DFT results

Q: What does PBEsol at r²SCAN's lattice give for a P-on-N substitution complexed with the N vacancy (P_N–V_N) in GaN (gallium nitride) (charge +1, C1 symmetry, local vibrational mode: the highest of 3, in a phonon gap) (remark: its lab check passed, but had no case like this)?
A: The vibrational frequency in the harmonic approximation is 462 cm^-1.

Task: estimate the DFT-PBEsol result for the band of the Si-H stretch of SiH bonded to two N and O (one mode per cell) at the reacting site after the step Hf-O-H* + SiH(NMe2)3 → Hf-O-SiH(NMe2)2* + HNMe2 (earlier: HfCl4 binds at O-H and loses Cl as HCl, then H2O replaces the grafted group's Cl with OH, releasing HCl (three times)) on α-cristobalite SiO2(101) with 4.9 single silanols per nm² (1.6 nm² cell) (remark: the product may have lower forms).
Answer: mean length of the bonds involved in the stretch 1.495 Å